Calculated properties

Compound  Case  Functional  Remark  Result
a-Ga-Zn-O (cation ratio Ga:Zn = 5:1)  O atom (bonded to 1 Ga and 2 Zn; 3.24 Å from the defect) at interstitial H (charge -1; as a hydroxyl; nearest metals Ga at 2.3 Å, Ga at 2.4 Å, Ga at 2.4 Å, Zn at 2.7 Å and Ga at 3.1 Å)  r2SCAN  such values missed their lab check; a learned potential made the glass; metals trap two of the electrons; includes a lasting rearrangement of the glass  nuclear quadrupole coupling constant C_Q of ¹⁷O 5.02 MHz; EFG tensor asymmetry 0.65
single Zn atom adsorbed at the B step edge (triangular microfacet) of Pd(111)  -  transition-state theory on RPBE with PBEsol's prefactor  the same calculation in r2SCAN+rVV10 missed its lab check on barriers; the slab's magnetism may be an artefact  hopping rate per path for step descent at 25 °C 1.2e+07 s⁻¹; hopping rate per path for step descent at 100 °C 1.4e+08 s⁻¹; hopping rate per path for step descent at 250 °C 2.4e+09 s⁻¹; hopping rate per path for step descent at 400 °C 1.2e+10 s⁻¹